Simulation summary

Calculations on a N interstitial (N_i) in Ga2GeI8 [C2/m, monoclinic] with the study of a defect in DD-RSH-CAM (with r²SCAN+rVV10's lattice and size correction) yield a defect's donor level by DD-RSH-CAM, below the conduction-band bottom of 3.13 eV, a defect's acceptor level by DD-RSH-CAM, above the valence-band top of 1.25 eV and a defect's deepest level by DD-RSH-CAM, from the nearer band edge of 1.25 eV.

With the study of a defect in DD-RSH-CAM (with r²SCAN+rVV10's lattice and size correction), we obtain for a Se interstitial (Se_i) in ordered Hg0.25Zn0.75Te [Pmn2_1, orthorhombic] a defect's donor level by DD-RSH-CAM, below the conduction-band bottom of 1.87 eV, a defect's acceptor level by DD-RSH-CAM, above the valence-band top of 1.90 eV and a defect's deepest level by DD-RSH-CAM, from the nearer band edge of 0.22 eV.

With the study of a defect in DD-RSH-CAM (with r²SCAN+rVV10's lattice and size correction), we obtain for a F interstitial (F_i) in beta-germanium diselenide a defect's donor level by DD-RSH-CAM, below the conduction-band bottom of 1.71 eV, a defect's acceptor level by DD-RSH-CAM, above the valence-band top of 1.54 eV and a defect's deepest level by DD-RSH-CAM, from the nearer band edge of 1.54 eV.

Calculations on a F interstitial (F_i) in ordered ZnSe0.75S0.25 [P-43m, cubic] with the study of a defect in DD-RSH-CAM (with r²SCAN's lattice and size correction) yield a defect's donor level by DD-RSH-CAM, below the conduction-band bottom of 2.63 eV, a defect's acceptor level by DD-RSH-CAM, above the valence-band top of 0.60 eV and a defect's deepest level by DD-RSH-CAM, from the nearer band edge of 0.60 eV.

Calculations on Cs vacancy in CsSrCl3 [Pnma] with the study of a defect in DD-RSH-CAM (with r²SCAN+rVV10's lattice and size correction) yield a defect's donor level by DD-RSH-CAM, below the conduction-band bottom of 6.67 eV, a defect's acceptor level by DD-RSH-CAM, above the valence-band top of 2.39 eV and a defect's deepest level by DD-RSH-CAM, from the nearer band edge of 2.39 eV.

With the study of a defect in DD-RSH-CAM (with r²SCAN's lattice and size correction), we obtain for interstitial Be in Zn5Al2S8 [I-4m2] a defect's donor level by DD-RSH-CAM, below the conduction-band bottom of 0.51 eV and a defect's deepest level by DD-RSH-CAM, from the nearer band edge of 0.51 eV.

With the study of a defect in DD-RSH-CAM (in r²SCAN's lattice), we obtain for substitutional Mg on the Al site (Mg_Al) in Al2HfO5 [Cmcm, orthorhombic] a defect's donor level by DD-RSH-CAM, below the conduction-band bottom of 6.16 eV, a defect's acceptor level by DD-RSH-CAM, above the valence-band top of 2.48 eV and a defect's deepest level by DD-RSH-CAM, from the nearer band edge of 2.48 eV.

Calculations on Se on Cd's site in HgCd2Se3 [Cc] with the study of a defect in DD-RSH-CAM (with r²SCAN+rVV10's lattice and size correction) yield a defect's donor level by DD-RSH-CAM, below the conduction-band bottom of 0.69 eV and a defect's deepest level by DD-RSH-CAM, from the nearer band edge of 0.58 eV.

With the study of a defect in DD-RSH-CAM (with r²SCAN+rVV10's lattice and size correction), we obtain for Cl on O's site in Te6O11Cl2 [Cmcm] a defect's donor level by DD-RSH-CAM, below the conduction-band bottom of 2.28 eV, a defect's acceptor level by DD-RSH-CAM, above the valence-band top of 2.78 eV and a defect's deepest level by DD-RSH-CAM, from the nearer band edge of 2.28 eV.

With the study of a defect in DD-RSH-CAM (with r²SCAN's lattice and size correction), we obtain for a H interstitial (H_i) in iridarsenite (iridium diarsenide) a defect's donor level by DD-RSH-CAM, below the conduction-band bottom of 0.22 eV and a defect's deepest level by DD-RSH-CAM, from the nearer band edge of 0.22 eV.

Calculations on the Be self-interstitial (Be_i) in Be2Ge2AsP3 [C2, monoclinic] with the study of a defect in DD-RSH-CAM (with r²SCAN's lattice and size correction) yield a defect's donor level by DD-RSH-CAM, below the conduction-band bottom of 0.47 eV and a defect's deepest level by DD-RSH-CAM, from the nearer band edge of 0.71 eV.

Calculations on substitutional As on the Se site (As_Se) in CdBe2Se3 [Fdd2, orthorhombic] with the study of a defect in DD-RSH-CAM (with r²SCAN's lattice and size correction) yield a defect's donor level by DD-RSH-CAM, below the conduction-band bottom of 2.66 eV, a defect's acceptor level by DD-RSH-CAM, above the valence-band top of 1.18 eV and a defect's deepest level by DD-RSH-CAM, from the nearer band edge of 1.18 eV.

Calculations on a vacant As site (Va_As) in ordered GaAs0.875P0.125 [F-43m, cubic] with a hydrogen-like model (on r²SCAN's band mass) (remark: a hydrogen-like estimate) yield a defect's donor level by DD-RSH-CAM, below the conduction-band bottom of 0.01 eV.

With the study of a defect in DD-RSH-CAM (with r²SCAN+rVV10's lattice and size correction), we obtain for a Zn interstitial (Zn_i) in Ga7Te10 [R32, rhombohedral] a defect's donor level by DD-RSH-CAM, below the conduction-band bottom of 0.57 eV and a defect's deepest level by DD-RSH-CAM, from the nearer band edge of 0.57 eV.

Calculations on a Cl interstitial (Cl_i) in erbium orthovanadate [I4_1/a, tetragonal] with the study of a defect in DD-RSH-CAM (with r²SCAN's lattice and size correction) (remark: 4f levels left out) yield a defect's donor level by DD-RSH-CAM, below the conduction-band bottom of 2.26 eV, a defect's acceptor level by DD-RSH-CAM, above the valence-band top of 3.52 eV and a defect's deepest level by DD-RSH-CAM, from the nearer band edge of 2.26 eV.

With the study of a defect in DD-RSH-CAM (with r²SCAN's lattice and size correction), we obtain for a Br interstitial (Br_i) in MgCdSi2P4 [I-4, tetragonal] a defect's donor level by DD-RSH-CAM, below the conduction-band bottom of 0.48 eV, a defect's acceptor level by DD-RSH-CAM, above the valence-band top of 1.81 eV and a defect's deepest level by DD-RSH-CAM, from the nearer band edge of 0.48 eV.